Calculations on CH3CH(CH3)OH(ads) → CH3CH(CH3)O(ads) + H(ads) on acetylacetonate-covered Ru(0001) (2.5 ligands/nm²) (1.59 nm² cell, acac: acetylacetonate) with rev-vdW-DF2 (remark: the barrier may be too high, as the path starts above the reactants' lowest state) yield a stretched O-H bond length in the TS geometry (bond breaking) of 1.42 angstrom, an imaginary frequency of the transition state (magnitude, rigid slab) of 1135 cm⁻¹, a q_Bader(ads) at the TS of -0.38 e and a zero-point energy correction to the forward activation energy of -0.26 eV.
With RPBE//r2SCAN+rVV10, we obtain for the reaction Hf(NH3)* + NH3(g) → Hf(NH3)2* at a top Hf atom (originally bonded to 6 F; already out on the surface, 6.3 Å from its lattice site) on fluorinated monoclinic HfO2(-111), with 18.3 F per nm² (in a rebuilt form of the surface, 1.31 nm² cell) (remark: not checked against measurements; the surface has many rebuilt forms, and lower ones may exist; the surface is metastable, as it has a lower form) an energy of reaction for ligand uptake of -1.16 eV.
Calculations on an O atom (bonded to 3 In and 1 Zn; 3.14 Å from the defect) at an O vacancy (charge +2; the missing O was bonded to 4 In; nearest metals In at 2.2 Å, In at 2.4 Å, In at 2.6 Å, Ga at 2.7 Å and In at 2.8 Å) in amorphous oxide with a metal composition of In:Ga:Zn = 2:3:1 with r2SCAN meta-GGA (remark: not checked against measurements; a learned potential made the glass; without the cell's charged background, about 0.2 eV higher per unit of positive charge; with the core hole its sign may differ) yield an initial-state ΔBE(O 1s) vs. the O mean in the defect-free film of 0.23 eV and a ΔEB(O 1s, initial state) with respect to the same site in the defect-free cell of 0.16 eV.
With r2SCAN molecular dynamics, we obtain for the recoil ejection of InCl from the surface of rearranged amorphous InGaZnO4 with OH, then modified by adding 0.9 HCl per nm² (single trajectory, 10.08 eV kick to the whole InCl group along the outward normal (5 In-O surface bonds, In 1.94 Å below the topmost atom), 1.16 nm² cell at 0 K, fragment taken as the kicked atoms with the ligands they carried, less any lost on the way) (remark: may be off, as the trajectory didn't conserve energy well; a learned potential made the glass) a Δz(t = 14.8 fs) of the outgoing fragment of 0.52 angstrom, a Δz(t = 29.8 fs) of the outgoing fragment of 1.01 angstrom, a Δz(t = 47.8 fs) of the outgoing fragment of 1.52 angstrom, a Δz(t = 67.3 fs) of the outgoing fragment of 2.00 angstrom, a Δz(t = 94.3 fs) of the outgoing fragment of 2.53 angstrom and a Δz(t = 128.8 fs) of the outgoing fragment of 3.00 angstrom.
Calculations on interstitial F diffusion in trigonal C1 W2 (#162) (along the fastest axis, which lies in the (001) plane, F2 pressure of 1 bar, dilute-solution approximation, ignoring compound phases) with r2SCAN + harmonic transition-state theory (remark: not checked against measurements; reaching this path from the most stable site may cost more) yield a log10 permeability in atoms/(m·s) at 100 °C of 0.9, a log10 permeability in atoms/(m·s) at 400 °C of 8.5 and a log10 permeability in atoms/(m·s) at 800 °C of 12.1.
With LAK on r2SCAN geometries, we obtain for InGaZnO4 (R3m) with Te on 11.1% of the In sites (1.4×10²¹ cm⁻³) (crystal with Ga and Zn in separate layers, periodic array of neutral dopants, at the undoped r2SCAN lattice, site symmetry m, no spin-orbit coupling) (remark: not checked against measurements; another form is close in energy, and other methods may prefer it; one dopant per cell can't show mixed charge states) a ratio of free-electron concentration to dopant concentration of 1.
With r2SCAN-D4//ωB97X-D3(BJ), we obtain for the reactant complex (RC) for TiI4 + CH3C(O)OH → Ti(CH3C(O)O)I3 + HI (protolysis, gas phase) (singlet state) (remark: not checked against measurements) an enthalpy at 298 K with respect to the infinitely separated reactants of -41.4 kJ/mol.
Calculations on S on O's site in rutile SnO2 (P42/mnm) (net spin 0 μB at charge +6 and 1 μB at charge +5, in a metastable form at charge +5) with HISS (remark: it has rearranged away from the named sites; one charge is never the lowest (negative U); the same atoms are lower as another defect; an unsure charge correction; such values missed their lab check) yield a Franck–Condon relaxation energy in charge state +6 after a vertical transition from charge state +5 of 3.19 eV.
With harmonic transition-state theory on r2SCAN+rVV10//rev-vdW-DF2, we obtain for MoBr4* + Al* → MoBr3* + AlBr* on Mo(110) predosed to 14.3 Al per nm² (slab cell with a surface area of 1.12 nm²) (remark: the same calculation in rev-vdW-DF2 missed its lab check on clean surfaces' barriers; it may split as it lands; may be too fast, as any rise to the separated fragments isn't counted) a log10 of the forward rate constant in s⁻¹ at 200 °C, per site at unit coverages of 6.0, a log10 of the forward rate constant in s⁻¹ at 300 °C, per site at unit coverages of 7.2 and a log10 of the forward rate constant in s⁻¹ at 400 °C, per site at unit coverages of 8.0.
Calculations on 2H-stacked MoTe2 (P63/mmc) in which bromine substitutes for 1% of the tellurium atoms (impurity density 2.6×10²⁰ cm⁻³) (3D bulk layered phase, charge-neutral ordered dopants, undoped r2SCAN+rVV10 cell, dopant site with only a mirror plane (m), no spin-orbit) with TASK on r2SCAN+rVV10 geometries (remark: not checked against measurements; another form is close in energy, and other methods may prefer it) yield a Br character of the CBM of 0.4 % and an exchange splitting of the conduction band minimum (minority minus majority spin) of 0.004 eV.
Calculations on the etch step HF(g) → F (on 1 Cu) + H (on 1 O), with the surface's Cu-Cu, Cu-Cu and Cu-Cu formed, and Cu-Cu, Cu-Cu, Cu-Cu, Cu-Cu, Cu-Cu and Cu-Cu parted (HF splitting its H-F bond, starting over Cu and O) on bare Cu2O(111) slab (A_cell = 1.24 nm²) with r2SCAN+rVV10 (remark: the starting surface has a lower form; the surface is metastable, as it has a lower form) yield a highest occupied orbital energy of the initial slab on the absolute vacuum scale of -5.20 eV, a slab conduction band minimum (CBM) including surface states, relative to vacuum, before reaction of -4.31 eV and a shift in the cell's outward dipole moment in the adsorbed-product state, referenced to the surface before the step of -0.02 e Å.
Calculations on [Pt(NO3)(OH)3(H2O)2] in water (octahedral, singlet, ligand bound by 1 O; ligand, in any protonation state: nitrate) with ωB97M-V/SMD//B3LYP-D4 with no outer waters yield a Pt–O(ligand) Wiberg bond index of 0.30, a minimum Pt–OH Wiberg bond order of 0.59, a WBI_max(Pt–OH) of 0.62 and a Pt–OH2 Wiberg bond index of 0.27.
With r2SCAN meta-GGA, we obtain for an interstitial Co in organosilicate glass (SiCOH), CH3/Si = 1/3 (net charge -1, mean of per-cell minimum-energy sites) (remark: the glass is a bond-switching model) a Bader effective charge of Co, positive for electron loss of 0.34 e and a total magnetic moment of 2 μB.
Calculations on a Ga atom (neighbours O at 1.84, 1.85, 1.90, 1.94 and 2.03 Å; nearest metal Zn at 2.98 Å; 2.53 Å from the defect) at interstitial H (charge +1; as a hydroxyl; nearest metals Zn at 2.4 Å, Ga at 2.5 Å, Ga at 2.5 Å, In at 2.7 Å and In at 2.8 Å) in amorphous oxide with a metal composition of In:Ga:Zn = 1:4:1 with r2SCAN meta-GGA (remark: such values missed their lab check; a learned potential made the glass) yield a ⁷¹Ga quadrupole coupling constant (C_Q) of 16.8 MHz and a ηQ of 0.22.
With r2SCAN+rVV10, we obtain for a neutral As atom on Si's site in clean Si(001)-2×1, strained by −1.5% in its plane (A_cell = 2.29 nm²) (remark: a carrier lies partly on the slab's underside) a change in the cell's outward dipole (with As in the top atomic layer, from the slab with As in the ninth atomic layer) of 0.65 e Å, a change in the cell's outward dipole (with As in the second atomic layer, from the slab with As in the ninth atomic layer) of 0.40 e Å, a change in the cell's outward dipole (with As in the third atomic layer (between the dimer rows), from the slab with As in the ninth atomic layer) of 0.55 e Å, a change in the cell's outward dipole (with As in the third atomic layer (under a dimer row), from the slab with As in the ninth atomic layer) of 0.56 e Å, a change in the cell's outward dipole (with As in the fourth atomic layer (between the dimer rows), from the slab with As in the ninth atomic layer) of 0.47 e Å and a change in the cell's outward dipole (with As in the fourth atomic layer (under a dimer row), from the slab with As in the ninth atomic layer) of 0.51 e Å.
With PBEsol on rescaled r2SCAN geometries, we obtain for the F_Al–F_Al pair (both F atoms off-center) in cubic Al (#225) (108-atom supercell, F–F distance 2.27 Å, site separation 3.99 Å, 2 common host neighbours, both F coordinated by 3 Al) (remark: the same calculation in r2SCAN missed its lab check on indium's pairs in Cu and Ag; may include binding to the vacancy beside F; the interaction reaches far, so further shells and periodic images may matter) a pair binding energy (positive when binding is favorable) of 0.360 eV.
Calculations on a defect pair of a Si vacancy and P at the Si position (V_{Si}–P_{Si}) in tetragonal Hf1 O4 Si1 (#141) (charge 0, spin 1/2, about C1 symmetry, nucleus: O with 1 Si at 1.63 Å and 2 Hf at 2.13 to 2.23 Å, 2.66 Å from the atom with the most spin) with r2SCAN on HSE06 geometries (remark: the sign means little, as η is near 1) yield an oxygen-17 quadrupole coupling constant (QCC) of -2.39 MHz.
Calculations on gaseous Ga(OiPr) (name: isopropoxogallium) with binary-encounter-Bethe (BEB) theory on Hartree-Fock orbitals with an ωB97M-V threshold (remark: this method missed its lab check) yield a peak total electron-impact ionisation cross-section of 12.4 Å².
Calculations on an O atom (bonded to 2 In and 1 Ga; 2.51 Å from the defect) at an O vacancy holding two H (charge 0; as two H on metals; the missing O was bonded to 1 In, 2 Ga and 1 Zn; nearest metals Ga at 1.7 Å, Zn at 1.8 Å, In at 2.2 Å, Ga at 3.1 Å and In at 3.7 Å) in amorphous oxide with a metal composition of In:Ga:Zn = 2:1:1 with LAK on r2SCAN geometries (remark: such values missed their lab check; a learned potential made the glass; the sign means little, as η is near 1) yield a ¹⁷O QCC (C_Q) of -4.20 MHz.
With DFT (PBEsol), we obtain for an isolated Ag atom on a MoS2 monolayer under 3% in-plane biaxial tensile strain (remark: the same calculation in r2SCAN+rVV10 missed its lab check on barriers) a hopping diffusion barrier E_hop along the lowest-barrier direction of 0.080 eV.
With harmonic transition-state theory on rev-vdW-DF2, we obtain for bond scission in SiH2I* yielding SiHI* + H* on Si-terminated HfSi(210) (axes chosen so that b < c < a) (remark: this method missed its lab check on barriers; the barrier may be far too high, as the path may not begin at the reactant's lowest pose) a log10 of the forward rate coefficient in s⁻¹ at 200 °C of 8.7, a log10 of the forward rate coefficient in s⁻¹ at 300 °C of 9.5, a log10 of the forward rate coefficient in s⁻¹ at 400 °C of 10.0 and a log10(k_rev/s⁻¹) at 300 °C, per site at unit coverages of 9.8.
With r2SCAN+rVV10, we obtain for a surface Hf atom (bonded to 6 O and H; 1.0 Å below the adsorbate-free surface's top heavy atom) beside reacted SiHMe3 (split into C3H9Si (on Hf and O) and H (on Hf)) on clean monoclinic HfO2(001) surface (adsorbed at a surface density of 0.95 × 10¹⁴ per cm²) (remark: the surface is metastable, as it has a lower form; other products may be lower) a minimum bond distance r_min(Hf–O) of 2.01 angstrom, a maximum Hf–O bond length of 2.65 angstrom and a d_Hf-H of 2.11 angstrom.
Calculations on a substitutional fluorine impurity (F_O) in amorphous In-Ga-Zn-O of composition In:Ga:Zn = 1:3:2 (O site, defect-free cell: d(O–Ga) = 1.84, 2.01 Å, d(O–Zn) = 1.98, 2.16 Å) with HSE06 hybrid DFT (remark: a learned potential made the glass; not checked against measurements; one site in one model) yield a Fermi level, counted upwards from the conduction band minimum, at which the ion takes two electrons and parts into a neutral O vacancy and a distant ion (charge +1) of 0.07 eV.
With ωB97X-D3(BJ), we obtain for the gas-phase proton-transfer reaction WBr5 + HI → WBr4I + HBr an activation entropy at 298 K and 1 bar relative to the separated reactants on the doublet surface of -155.7 J/(mol K) and a zero-point energy correction to the activation enthalpy from separated reactants (doublet pathway) of -3.0 kJ/mol.
With HSE06 hybrid DFT, we obtain for F on O's site next to Y on Ge's site in α-quartz GeO2 (P3121) (charge -1, spin 1/2, about C1 symmetry, nucleus: O with 2 Ge at 1.74 to 1.79 Å, 1.79 Å from the atom with the most spin) (remark: this charge is never the stable one) a Fermi contact hyperfine coupling a_iso of ¹⁷O of -91.4 MHz, an axial component of the ¹⁷O hyperfine tensor, (A∥ − A_iso)/2 of -24.3 MHz, an oxygen-17 quadrupole coupling constant (QCC) of -6.79 MHz, a quadrupolar asymmetry parameter ηQ of 0.76, a local spin population from Voronoi analysis of 0.146 electrons and a Ns↑ − Ns↓ in the atom's PAW sphere of 0.011 electrons.
With RPBE on rescaled rev-vdW-DF2 geometries, we obtain for interstitial N in the subsurface of Al/Rh-terminated RhAl(110) (nitrogen overlayer of 5.3 atoms/nm² (4 per cell), most loosely bound atom at its most stable interstitial site within a depth of 2.15 Å, others left adsorbed) (remark: the same calculation in rev-vdW-DF2 missed its lab check on pure metals; reference state: metastable, as a structure with two adatoms bonded lies lower) a ΔE relative to on-surface N of 1.18 eV.
With r2SCAN on HSE06 geometries, we obtain for a defect pair of Be on a lattice site and B on a lattice site (Be_{C}–B_{C}) in cubic diamond (C) (charge 0, spin 1/2, about Cs symmetry, nucleus: C with 4 C at 1.52 to 1.56 Å, 1.52 Å from the atom with the most spin) (remark: probably depends on the cell's size; in a test radical the isotropic part was over 25% off the all-electron value) a carbon-13 contact hyperfine coupling of -2.92 MHz and a b(¹³C) (where A∥ = a + 2b) of 2.28 MHz.
With ωB97X-D3(BJ), we obtain for the reactant complex of the gas-phase reaction Ti(N(CH3)2)4 + cyclo[NHSiH2NHSiH2] → Ti(NHSiH2NHSiH2N(CH3)2)(N(CH3)2)3 (singlet; second reactant: a molecular model of a silazane ring of two Si; surface modeled: silicon nitride) a Ti–N distance (bond broken in the reaction) of 2.24 angstrom, a Ti-N MBO (bond broken on reaction) of 0.35, a Si–N distance (bond broken in the reaction) of 1.77 angstrom, a Si-N MBO (bond broken on reaction) of 0.96, a distance between the Ti and N atoms that become bonded in the reaction of 2.64 angstrom and a bond order (Mayer) of the Ti–N bond formed on going from reactants to products of 0.24.
Calculations on the recoil ejection of O from the surface of reconstructed bare monoclinic ZrO2(001) (T = 0 K, cell area A = 1.07 nm², outward recoil ⊥ surface, O bound to 3 substrate Zr atoms, height −1.62 Å relative to the topmost atom) with r2SCAN+rVV10 on r2SCAN geometries (remark: not checked against measurements) yield an energy to remove a neutral O atom to infinity without relaxation of 9.68 eV.
With LAK with a full core hole on r2SCAN geometries, we obtain for an O atom (neighbours In at 2.07 Å (which has 5 O), In at 2.19 Å (5 O), In at 2.19 Å (6 O)) in amorphous oxide with a metal composition of In:Ga:Zn = 10:1:1 (undefected host, quenched structure no. 5, broadening width 1 eV, energies corrected to reproduce the experimental peak in ZnO) (remark: such values missed their lab check; a learned potential made the glass) an onset energy of the oxygen K-edge NEXAFS spectrum at the 0.25 Mb level of 531.10 eV, an absorption-weighted mean photon energy ⟨E⟩ at the O K edge from 528 to 548 eV of 538.03 eV, an energy position of peak 1 of 4 in the O K-edge X-ray absorption near-edge structure of 532.5 eV, an O K-edge XAS peak position (peak 2 of 4) of 535.9 eV, an E_peak (O K-edge absorption, peak 3 of 4) of 538.6 eV and an O K-edge XAS peak position (4th of 4 peaks) of 546.2 eV.
Calculations on the initially bare surface of amorphous Al2O3 with sulfur replacing 2.7 oxygen atoms per square nanometer (1.11 nm² slab cell) with r2SCAN+rVV10 (remark: a rebuilt layer, which a real surface needn't reach; one patch of a glass that a learned potential made) yield a broken backbonds per supercell of 5.
Calculations on the reaction OH(surface) + 1/2 Cl2(g) → Cl(surface) + 1/2 O2(g) + 1/2 H2(g) on α-quartz SiO2(10-10) with 7.6 vicinal silanols per nm², after replacing 0.8 OH per nm² by Cl (1.31 nm² cell) with RPBE//r2SCAN+rVV10 (remark: not checked against measurements) yield a mean energy of reaction for building up this coverage from zero of 2.00 eV.